When a native As interstitial (As(i)) in cubic Ga4As3P [#215] is calculated with r2SCAN with HSE06 band edges, the E(0/−1) - E_VBM is 1.00 eV and the E_CBM - E(0/−1) is 0.67 eV.
We ran PBE0 on a Ca–F defect pair (Ca(Y)–F(O)) in cubic Y2O3 and found that its E(+1/0) - E_VBM is 0.74 eV.
When interstitial N in 2H-WS2 [P63/mmc] is calculated with DD-RSH-CAM, the E(0/−1) - E_VBM is 0.82 eV and the E_CBM - E(0/−1) is 0.80 eV.
When an Y-on-Mg antisite defect (Y(Mg)) in cubic Y2MgSe4 [#227] is calculated with DFT-HSE06, the E(+1/0) - E_VBM is 2.13 eV and the E_CBM - E(+1/0) is 0.04 eV.
We ran r2SCAN with HSE06 band edges on B vacancy in Ba2(BO3)Br [P-3m1] and found that its E(−1/−2) - E_VBM is 3.13 eV, its E_CBM - E(−1/−2) is 1.75 eV, its E(−2/−3) - E_VBM is 3.23 eV and its E_CBM - E(−2/−3) is 1.66 eV.
We ran r2SCAN with HSE06 band edges on Mg on Cu's site in Cu2B2SeS3 [C2] and found that its E(+1/−1) - E_VBM is 2.13 eV and its E_CBM - E(+1/−1) is 0.44 eV.
We ran r2SCAN+rVV10 with HSE06 band edges on a substitutional F impurity at the Se site (F(Se)) in hexagonal WMoSe4 [#187] (site 2i at 2/3 1/3 0.37) and found that its E(+1/0) - E_VBM is 0.53 eV, its E_CBM - E(+1/0) is 0.89 eV, its E(0/−1) - E_VBM is 1.35 eV and its E_CBM - E(0/−1) is 0.07 eV.
When a substitutional Mg impurity (Mg(Si)) in diamond cubic Si is calculated with r2SCAN with HSE06 band edges (remark: further charges may be stable), the E(0/−1) - E_VBM is 0.67 eV, the E_CBM - E(0/−1) is 0.48 eV, the E(−1/−2) - E_VBM is 1.09 eV and the E_CBM - E(−1/−2) is 0.06 eV.